Formula  Space group  Case  Functional  Remark  Electron affinity [eV]
Hf2Zr3S7Se3  -  Sn substituting for Hf (next to 2 S and 4 Se) in a sheet, 1 in 4  HSE12s  -  5.44
Sn2GeSi  Pm  (010) surface, 10.6 Å film, hydrogen-capped  HSE06 hybrid DFT  -  3.37
Pb<sub>2</sub>CdS<sub>3</sub>(100) surface  Imm2, orthorhombic  4.2 Å thick layer  HISS  -  3.06
Ge3As2P  C2/m  sheet, 1 layer  r²SCAN+rVV10  -  3.79
Ca<sub>2</sub>W<sub>2</sub>N<sub>5</sub>(110) surface  C2/m, monoclinic  14.0 Å thick layer  HSE06 hybrid DFT  -  1.53
KTlAu2Te2  P-3m1  (11-20) surface, 7.0 Å film  HSE06 hybrid DFT  -  3.22
KLiO(001) surface  Cmce, orthorhombic  9.6 Å thick layer  r²SCAN+D3(BJ)-ATM  -  1.73
In<sub>2</sub>PAs(010) surface  Pmc2<sub>1</sub>, orthorhombic  21.9 Å thick layer  optB86b-vdW  -  4.60
Zr<sub>2</sub>N<sub>2</sub>O(101) surface  I4/mmm, tetragonal  11.3 Å thick layer  HISS  -  2.18
AgBiOSe  P4/nmm  (101) surface, 11.0 Å film  r2SCAN meta-GGA  -  4.51
Pb<sub>2</sub>CdSeTe<sub>2</sub>(010) surface  Imm2, orthorhombic  6.2 Å thick layer  r2SCAN meta-GGA  -  3.69
MgZnS<sub>2</sub>(110) surface  I-42d, tetragonal  9.8 Å thick layer  BLYP  -  2.78
InGeO<sub>3</sub>(10-10) surface  P-31m, trigonal  18.5 Å thick layer  r²SCAN-L  -  4.04
TiSi<sub>3</sub>C<sub>4</sub>(010) surface  Cm, monoclinic  6.3 Å thick layer  HSEsol  -  3.43
Ba7Sb4O  C2/m  (010) surface, 8.5 Å film  DFT (PBEsol)  -  2.48
Hf<sub>2</sub>TiSnS<sub>8</sub>  C2/m, monoclinic  2D slab, 1 monolayer  MVS  -  5.91
lanthanum vanadate(001) surface  I4<sub>1</sub>/a, tetragonal  14.8 Å thick layer  DFT (PBEsol)  -  3.88
ZrMoN2  P31m  (10-10) surface, 10.6 Å film  HISS  -  3.13
KCl<sub>2</sub>(010) surface  C2/m, monoclinic  4.3 Å thick layer  r2SCAN meta-GGA  -  3.61
CdZn<sub>3</sub>Te<sub>4</sub>(11-20) surface  R3m, rhombohedral  6.5 Å thick layer  r2SCAN meta-GGA  -  3.53
rhodium tribromide  -  substitutional tellurium on the bromine site (TeBr) in a sheet, 1 of 24 replaced  HSE06 hybrid DFT  doubtful  5.15
BaSrCl<sub>4</sub>(11-20) surface  R-3m, rhombohedral  10.0 Å thick layer  HSE06 hybrid DFT  -  1.20
Ga<sub>4</sub>Te<sub>2</sub>SeS  -  2D slab  PBEsol+D3  -  3.92
SrInBF<sub>6</sub>  P1, triclinic  2D slab, 1 monolayer  TM  doubtful  3.58
Cs2GeBr6  Fm-3m  (111) surface, 12.3 Å film  HSE06 hybrid DFT  -  4.49
BeHg4Te5  -  (010) film, about 9 Å thick (on the ordered crystal's own axes), with Se for the outermost Te  DFT (PBEsol)  -  4.58
CaCu<sub>4</sub>P<sub>2</sub>(001) surface  P4<sub>2</sub>/mnm, tetragonal  3.7 Å thick layer  SOGGA  -  3.56
KBaSb(11-20) surface  P6<sub>3</sub>/mmc, hexagonal  11.9 Å thick layer  r2SCAN meta-GGA  -  2.14
ilmenite-type ZnTiO3  R-3  (10-11) surface, 16.7 Å film  HISS  -  2.98
IrSbTe(001) surface  P2<sub>1</sub>3, cubic  6.4 Å thick layer  DFT (PBEsol)  -  4.45
Eu2H3Br  P-3m1  (11-20) surface, 7.9 Å film  DFT (PBEsol)  -  1.87
MgZn5O6  C2/m  (100) surface, 12.8 Å film  DFT-LDA  -  4.47